fluorite-type AuGa₂
functional: PBEsol
remark: without LO-TO splitting
maximum zone-center phonon frequency (no LO-TO splitting): 154 cm^-1

tetragonal Ge1 Pt1 Se1 Te1 [P4/mmm]
functional: LDA
remark: doubtful
density of states within about 0.2 eV of the Fermi energy: 0.388 states/eV per atom

hexagonal Na₃Sb [P6₃/mmc], +2% uniaxial strain along [1-100]
functional: vdW-DF-cx
remark: without LO-TO splitting
maximum zone-center phonon frequency (no LO-TO splitting): 199 cm^-1

cubic Mo3 Ni1 [Pm3̄m]
functional: r2SCAN
volume per atom: 14.3 Å³/atom

LuLaTe6 [Amm2]
functional: PBE+D3(BJ)
a-axis length: 4.307 angstrom
cell length b: 4.324 angstrom
lattice parameter c: 25.51 angstrom
density ρ: 7.547 g/cc
mean nearest-neighbour distance: 3.104 angstrom
smallest first-neighbour distance of lutetium: 3.120 angstrom

Hf2S3Se, sheet
functional: PBEsol
EA: 5.20 eV

trigonal Mg1 S2 Se1 Zn2 [P3m1]
functional: revPBE
elastic Debye temperature θD: 310.0 K

Pb2SeTe [R-3m], -1% biaxial strain in the (0001) plane
functional: PBEsol
volume per atom: 30.5 Å³/atom

monoclinic Al1 As5 Ga4 [Cm], -1% uniaxial strain along [010]
functional: PBE0@PBE
theoretical band gap: 1.76 eV
experiment: Al0.2Ga0.8As (alloy, F-43m): band gap = 1.76 eV (film, low temperature, -400 mV bias, photocurrent onset)

trigonal Hg2 S1 Te1 [P3m1], -1% uniaxial strain along [0001]
functional: PET-OMat-S (machine-learned potential)
remark: without LO-TO splitting
maximum zone-center phonon frequency (no LO-TO splitting): 223 cm^-1

monoclinic Al1 As2 In2 P1 [Cm]
functional: LDA
volume per atom: 24.8 Å³/atom

hexagonal Br2 Mo1 P2 W1 [P6̄m2], at 1 GPa
functional: vdW-DF-cx
theoretical band gap: 0.00 eV

Bi3SbTe6 [Pm], +2.4% uniaxial strain along [100]
functional: r2SCAN+D3(BJ)
a-axis length: 7.747 angstrom
cell length b: 4.341 angstrom
lattice parameter c: 10.69 angstrom
density ρ: 7.237 g/cc
mean nearest-neighbour distance: 3.067 angstrom
smallest first-neighbour distance of antimony: 2.971 angstrom

hexagonal Ba1 Se3 Zr1 [P6₃/mmc], on the lattice of BaZrS3
functional: PW91
density of states within about 0.2 eV of the Fermi energy: 0.260 states/eV per atom

cubic Ag2 Nb1 O6 V1 [Fm3̄m], on the lattice of Na2VNbO6
functional: LDA
CBM effective mass: 0.25 m_0

hexagonal Cu3 P1 Sb1 [P6̄m2], at 15 GPa
functional: revPBE+D3(BJ)
theoretical band gap: 0.00 eV